Calculated properties

HSEsol gives Zr3AlN [Cmcm] (uniaxial strain ε = -1.5% along [001]) a density of states within about 0.2 eV of the Fermi energy of 0.392 states/eV per atom, an E(ε) − E(0) of 2.827 meV per atom and an axial stress under uniaxial loading (tensile positive) of -3.641 GPa. PET-OMat-S (machine-learned potential) predicts that CuPtNi2Al2 [Amm2] (uniaxial strain ε = -1.6% along [001]) has an atomic volume of 13 Å3/atom. LAK predicts that Cu4O3 [I41/amd] (remark: doubtful: it includes the strain energy of another functional's geometry) has an E_form of -0.8 eV/atom. SevenNet-l3i5 (machine-learned potential) gives CaLaPd2As2 [P-3m1] an atomic volume of 22 Å3/atom. HSE gives Ba2MgMoO6 [P4/mmm] (P4/mmm chemical order, 33% hetero-pairs) (remark: doubtful: it includes the strain energy of another functional's geometry) a ΔE vs. Fm-3m order of 189.4 meV per atom. r²SCAN gives K2SI3Br3 [Fmm2] (ε_biax = +0.8% in the (001) plane) an electron effective mass of 0.28 mₑ. HSEsol gives AgGa2PSe2 [I-4m2] a lowest photon energy hν with α ≥ 10 μm⁻¹ of 2.754 eV, a power reflection coefficient at 589 nm of 26.10 %, a real part of the complex refractive index at 589 nm of 3.070, an absorption index k at 589 nm of 0.228, a real part of the complex refractive index at 193 nm of 2.408 and an absorption index k at 193 nm of 2.080. HSE predicts that Mg5Se4Te [I4/m] (remark: doubtful) has an electron effective mass of 0.27 mₑ.